DFT results

We ran linear response in PBEsol, with spin-orbit coupling on LaBi3 [Pm-3m] and found that its e-ph coupling parameter in the presence of spin-orbit interaction is 1.14.

We ran linear response in PBEsol, with spin-orbit coupling on ReTc3 [Pm-3m, cubic] and found that its e-ph coupling parameter in the presence of spin-orbit interaction is 1.12.

We ran linear response in PBEsol, with spin-orbit coupling on ThPo [Pm-3m, cubic] and found that its e-ph coupling parameter in the presence of spin-orbit interaction is 0.12.

When BaHg [Pm-3m, cubic] is calculated with linear response in PBEsol, with spin-orbit coupling, the e-ph coupling parameter in the presence of spin-orbit interaction is 0.44.

When SrPtSb-type BaPtAs is calculated with linear response in PBEsol, with spin-orbit coupling, the e-ph coupling parameter in the presence of spin-orbit interaction is 0.96.

We ran linear response in PBEsol, with spin-orbit coupling on PbNbS2 [P-6m2, hexagonal] and found that its e-ph coupling parameter in the presence of spin-orbit interaction is 0.45.